DFT results

Crystal & Case & Functional & Remark & Core-level Hf 4f7/2 binding-energy shift (relative to Hf bonded to 3 N and 5 C in gaseous HfCp(NMe2)3) [eV] \\
\hline
hydroxylated monoclinic HfO2(-111), with 2.3 terminal OH and 2.3 bridging OH per nm² & Hf atom (in C9H17HfN2; bonded to 2 N and 5 C, and to 2 O of the surface) of the adsorbed product of the step O-H* + HfCp(NMe2)3 → O-Hf(C5H5)(NMe2)2* + HNMe2, coverage 0.76 per nm² & PBEsol ΔSCF on r2SCAN+rVV10 geometries & not checked against measurements; the product may have lower forms; less sure for a transition metal in a compound & 0.58 \\